MgRuO4 (Pnc2)
functional: SCAN
remark: doubtful: it includes the strain energy of another functional's geometry
ΔH_f: -1.62 eV atom⁻¹

Ga2SnTe (I-42d)
functional: r2SCAN
remark: without LO-TO splitting
top zone-centre optical mode: 242 cm⁻¹

K2Ca2BiAs (P4mm), +1.5% (001) biaxial strain, out-of-plane dimension fixed
functional: PBEsol
E(ε) − E(0): 2.195 meV atom⁻¹
direction-averaged in-plane stress σ_ip (positive for tension): 0.632 GPa

ordered ScIn0.5Ga0.5O3 (P-3m1), under 6 GPa
functional: DD-r2SCANH
calculated band gap E_g: 4.99 eV